Simulation summary

When the reaction O-H* + MoCl5 → O-MoCl4* + HCl at a full inhibitor layer of 3-hexyne (bound by hexyne + H* → C6H11*; 2.7 per nm²), less one molecule per cell, on amorphous TiO2 with 4.1 OH per nm² (1.46 nm² cell) is calculated with HSE06-D3(BJ)//r2SCAN+rVV10 (remark: not checked against measurements; an unconfirmed saddle; its electronic state is in doubt; one patch of a glass that a learned potential made), the transition-state energy (relative to the separated reactants) is -0.35 eV, the activation barrier (from the adsorbed state) is 1.09 eV and the shift of the transition-state energy by the inhibitor (inhibited less uninhibited surface, each at its best site) is 0.77 eV.

When the reaction Si-O + HF → Si-F + H-O of one molecule with one Si-O bond in fluorinated silicate glass (SiOF) containing 7 at.% F (Si₃₆F₈O₆₈ cell) (at one 1.63 Å bond picked as typical, with the attacked Si bonded to 4 O, and the leaving O to 2 Si at an angle of 130° to the bond) is calculated with transition-state theory on r2SCAN+rVV10 (remark: not checked against measurements; the glass is a bond-switching model; may be several orders of magnitude too high; no tunnelling or back reaction), the log10 of the rate constant in s⁻¹ (once the molecule is beside the bond, 25 °C) is -2.1 and the log10 of the rate per bond in s⁻¹ (in equilibrium with the gas at 1 bar, 25 °C) is -10.7.

When an isolated Be⁰–S⁰ atom pair (lowest electronic state found, relative to the separate atoms) is calculated with scalar-relativistic PBE0 (remark: not checked against measurements), the interaction energy (0.07 Å apart) is 8350.4 eV, the interaction energy (0.1 Å apart) is 4970.8 eV, the interaction energy (0.125 Å apart) is 3500.2 eV, the interaction energy (0.15 Å apart) is 2593.5 eV, the interaction energy (0.2 Å apart) is 1584.6 eV and the interaction energy (0.25 Å apart) is 1055.4 eV.

When the Ru(PF₃)* → Ru* + PF₃* step on aluminum-terminated RuAl(100) is calculated with RPBE//rev-vdW-DF2 (remark: this method puts whole depositions too far uphill; an adsorbate has partly split), the reaction energy (each species adsorbed separately) is 0.26 eV.

We ran ωB97X-D3(BJ) on the gas-phase reaction Al(CH3CH(CH3)O)(CH3)2 + cyclo[NHSiH2NHSiH2] → Al(NHSiH2NHSiH2CH3)(CH3CH(CH3)O)(CH3) (second reactant: a molecular model of a silazane ring of two Si; surface modeled: silicon nitride) (remark: the new group bends back onto the metal, which a surface may not allow) and found that its Hirshfeld charge on the Al in the product is 0.50 e and its Hirshfeld charge on the Si at the reaction site in the product is 0.40 e.

We ran CCSD(T)//ωB97X-D3(BJ) on I⁺ fragment ion production via e⁻ + MoCl₃I → MoCl₃ + I⁺ + 2e⁻ in the gas phase (remark: not checked against measurements; some of this molecule's thresholds have a large triples correction; includes a large, rough spin-orbit shift) and found that its thermochemical threshold energy at 0 K is 12.33 eV.

When monoclinic (P21/c) ZrO2 with Al on 6.25% of the cation sites and Ta on 6.25% of the cation sites (clamped to the polar phase's (001) plane at 0% biaxial strain, in its own lowest orientation, one quasi-random Zr28Al2Ta2O64 cell) is calculated with r2SCAN+rVV10, the effective coordination number of Al is 5.3, the mean bond length of Al is 1.949 Å, the effective coordination number of Zr is 6.6, the mean bond length of Zr is 2.138 Å, the effective coordination number of Ta is 6.6 and the mean bond length of Ta is 2.042 Å.

We ran rev-vdW-DF2 on Hf-doped Cu(100) (one substitutional dopant, site 5.4 Å below the surface) and found that its height of Hf above the clean surface's top atoms is -5.26 Å, its displacement of Hf from the lattice site is 0.10 Å, its distance from Hf to the nearest Cu is 2.60 Å, its Bader charge of Hf is 1.35 e and its largest displacement of a host atom is 0.23 Å.

When conversion of the ring species cyclo[C(CCH₃)CCHCHCH]* to cyclo[C(CCH₂)CCHCHCH]* with release of H* onto Al/Ni-terminated NiAl(110) is calculated with r2SCAN+rVV10//rev-vdW-DF2 (remark: the same calculation in rev-vdW-DF2 missed its lab check), the activation barrier from the adsorbed reactant is 0.57 eV.

We ran r2SCAN+rVV10//rev-vdW-DF2 on Al(N(CH₃)₂)(acac)* decomposition to Al(N(CH₃)₂)* + acac* over Al₃Sc(111) (Al/Sc-terminated) (acac: acetylacetonate) (remark: this method puts whole depositions too far uphill) and found that its reaction energy (each species adsorbed separately) is 0.42 eV.

When the a fault with a vector of about [0.62 -0.62 0.62], which began as the antiphase boundary on (1 2 1) with displacement vector 1/2[1 -1 1] in CsCl-type OsAl is calculated with LAK + Landauer transport (remark: the same calculation in r2SCAN missed its lab check on pure metals' clean boundaries; it slid to another displacement vector as it relaxed), the specific resistance is 1.40 fΩ m², the mean electron reflection probability is 65.4 % and the Landauer conductance per area is 0.4672 ×10¹⁵ S/m².

When an O atom (bonded to 2 In and 1 Zn; 4.00 Å from the defect) at an O vacancy holding two H (charge +2; as one H on metal and a hydroxyl; the missing O was bonded to 2 Ga and 1 Zn; nearest metals Ga at 1.8 Å, Zn at 2.0 Å, Ga at 2.7 Å, Zn at 3.1 Å and Zn at 3.6 Å) in amorphous InGaZnO4 of low density (5.24 g/cm³) is calculated with LAK on r2SCAN geometries (remark: such values missed their lab check; a learned potential made the glass), the quadrupole coupling C_Q of ¹⁷O is -2.73 MHz.

We ran r2SCAN on the point defect Coᵢ in zinc-blende GeSi (space group F4̄3m, #216) (an ordered alloy, net spin 2 μB at charge +1 and 3 μB at charge 0) (remark: such barriers missed their lab check, and real ones can be far lower) and found that its classical capture barrier from the configuration-coordinate curves (electron capture at charge +1) is 0.23 eV and its Marcus capture barrier (electron capture at charge +1) is 0.15 eV.

We ran PBE0-D3(BJ)//ωB97X-D3(BJ) on the gas-phase dissociative electron attachment e⁻ + InMe2(SiH3) → InMe(SiH3)⁻ + CH3 (remark: not checked against measurements) and found that its thermochemical threshold energy at 0 K is 1.00 eV.

When the aqueous cleavage of the Si-O bond of Si(OH)3-OSi(OH)3 (a cluster model of SiO2) by water (helped by H3PO4) (3 further explicit waters, etchant at 1 mol/L, associative path) is calculated with PBE0-D3(BJ)/SMD//B3LYP-D4 (remark: this method missed its lab check), the Gibbs energy of the reactant complex relative to the separated reactants (25 °C) is -10.9 kJ/mol, the Gibbs energy of the first transition state relative to the separated reactants (Si-O forms, 25 °C) is 56.4 kJ/mol, the Gibbs energy of the first intermediate relative to the separated reactants (adduct, 25 °C) is 50.4 kJ/mol, the Gibbs energy of the third transition state relative to the separated reactants (Si-O breaks and 2 H transfers, 25 °C) is 88.7 kJ/mol and the Gibbs energy of the product complex relative to the separated reactants (25 °C) is 6.1 kJ/mol.

We ran PBEsol ΔSCF on r2SCAN+rVV10 geometries on a Cl atom (bonded to Mo, and to 2 W of the surface) of intact adsorbed MoO2Cl2 on clean W(110) (coverage 0.88 per nm²) (remark: its lab check passed, but had no case like this; partly dissociated, with a bond stretched by over 18%; at best metastable, as a reacted form is lower) and found that its core-level Cl 2p3/2 binding energy (from the Fermi level, calibrated to one measured line) is 199.13 eV.